compound & symmetry & theory & ε(0) & observed \\
\hline
BaCu(CO3)F2 & P63/m & r²SCAN and HSE06 & 10.2 & - \\
BaSrFe4O8 & P-31m & PBEsol+U & 24.1 & - \\
tetragonal BaMg₂V₂O₈ & I4₁/acd, No. 142 & DFT-r2SCAN & 12.0 & - \\
hexagonal Ba₃MgTiWO₉ & P6₃mc, No. 186 & DFT-r2SCAN & 20.4 & Ba3MgTiWO9 (phase not stated): static permittivity 15.4 (ceramic, at microwave frequency) \\
tetragonal Ba₂NiF₆ & I4/mmm, No. 139 & r²SCAN+U and HSE06 & 12.1 & - \\
triclinic MnC₆H₂O₄N₂·2H₂O & P1̄, No. 2 & r²SCAN+rVV10 and HSE06 & 4.8 & - \\
orthorhombic InAlP₂S₈ & P222, No. 16 & r²SCAN and r²SCAN+rVV10 & 5.3 & - \\
rhombohedral Sr₇CaPt₂O₁₂ & R32, No. 155 & DFT-r2SCAN & 13.3 & - \\
monoclinic TiVO₄ & C2/m, No. 12 & PBEsol+U & 26.4 & - \\
orthorhombic Sm₂SnS₅ & Pbam, No. 55 & DFT-r2SCAN & 20.6 & - \\
tetragonal Mg₆NiMnO₈ & P4/mmm, No. 123 & r²SCAN+U and HSE06 & 11.2 & - \\
orthorhombic La₂ZnO₄ & Pnma, No. 62 & DFT-r2SCAN & 14.7 & - \\
Li4RuH6 & R-3c & DFT-r2SCAN & 13.5 & - \\
SnC2O4 & C2/c & r²SCAN and r²SCAN+rVV10 & 9.7 & - \\
spinel Dy₂CdS₄ & - & r²SCAN and r²SCAN+rVV10 & 13.3 & - \\
Y2MgHfO6 & P21/c & DFT-r2SCAN & 21.6 & - \\